DFT results

| Compound | Symmetry | System | Theory | Remark | Result |
|---|---|---|---|---|---|
| CsCl-type MgLi | - | - | TM | doubtful: it includes the strain energy of another functional's geometry | ΔH_f -0.06 eV/atom |
| Pd2NiPtSi2 | P-4m2, no. 115 | 1/1 superlattice | MACE-MPA-0 (machine-learned potential) | - | G_H 42.94 GPa; E_VRH 119.4 GPa; maximum zone-centre phonon frequency ω_max of the modelled cell 436.8 cm^-1; Hill-averaged Poisson ratio 0.390; longitudinal sound velocity v_l (polycrystalline) 4.813 km s⁻¹; v_t (polycrystal) 2.043 km s⁻¹ |
| CrFeCoRu | Pmm2, no. 25 | 4/4 superlattice | MACE-MPA-0 (machine-learned potential) | - | mean atomic volume 11.8 Å^3/atom |
| Sc2Ir4SnGe | P4/nmm, no. 129 | 2/2 superlattice | HSE06 | doubtful: the k-mesh, or the interpolation on it, may be too coarse | DOS near E_F (about ±0.4 eV) 0.132 states/eV per atom |
| V6GaNi | P-4m2, no. 115 | 2/2 superlattice | r²SCAN | - | calculated energy gap 0.00 eV |
| Zr2Ta2FeCo | P4212, no. 90 | 1/1 superlattice | r²SCAN | - | density ρ 10.94 g/cc; average nearest-neighbor distance ⟨d_NN⟩ 2.597 angstrom; lattice parameter along the a axis 6.131 angstrom; lattice parameter c 5.325 angstrom; mean interatomic distance between tantalum and its 15 nearest neighbouring atoms 3.050 angstrom; mean interatomic distance between zirconium and its 15 nearest neighbouring atoms 3.067 angstrom |
| Sc2SeSF2 | P21/m, no. 11 | 2/2 superlattice | HSE06 | - | ΔH_f -2.84 eV/atom |
| Ti4InPb | C2/m | 2 + 2 superlattice | r²SCAN | - | mean interatomic distance between lead and its 10 nearest neighbouring atoms 2.967 angstrom; mean interatomic distance between indium and its 10 nearest neighbouring atoms 2.946 angstrom |
| Ta3W3Au2 | R32, no. 155 | 1/1 superlattice | PET-OMAD-S (machine-learned potential) | - | mean atomic volume 16.6 Å^3/atom |
| GaTeSiAs | - | 2D form | BEEF-vdW | doubtful | conduction band minimum below the vacuum level 4.42 eV |
| Ge2SeTe | - | 2D form | r²SCAN+rVV10 | - | ΔH_f 0.01 eV/atom |
| VPdPt | Pmmm, no. 47 | 1/1 superlattice | LDA | - | mean atomic volume 13.7 Å^3/atom |
| Nb2SiC | P63/mmc, no. 194 | - | PBEsol | - | optical reflectivity at a wavelength of 589 nm 54.05 %; refractive index at a wavelength of 589 nm 2.864; refractive index at a wavelength of 193 nm 1.909; extinction coefficient k at 193 nm 2.425 |
| Ti6HfAl | P-6m2, no. 187 | 1/1 superlattice | AM05 | - | DOS near E_F (about ±0.4 eV) 1.149 states/eV per atom |
| BaPtGaGe2 | I4mm, no. 107 | - | LDA | - | DOS near E_F (about ±0.4 eV) 0.349 states/eV per atom |
| AgInSeS | R3m | 1 + 1 superlattice | PBEsol | - | ΔH_f -0.35 eV/atom |